rev-vdW-DF2 gives SbAs (antimony arsenide) in R3̄m a volume of 27.9 Å³/atom.
HSE06 gives Fe₃Ga₅O₁₂ in P6̄m2 a computed minimum direct energy gap of 3.17 eV.